crystal  case  method  remark  shortest Hf–O bond length [angstrom]  largest bond length d(Hf–O) [angstrom]  surface–adsorbate Hf–N bond length [angstrom]
hydroxylated (001) face of monoclinic-phase HfO2 bearing 7.6 bridging OH groups per square nanometer  surface Hf atom (bonded to 6 O, and to N of the adsorbate; 1.0 Å below the adsorbate-free surface's top heavy atom) beside reacted Hf(NMe2)4 (turned into C8H25HfN4 (with H from the slab, on Hf and O)), θ = 0.95 nm⁻²  r2SCAN+rVV10  other products may be lower  2.03  2.25  2.40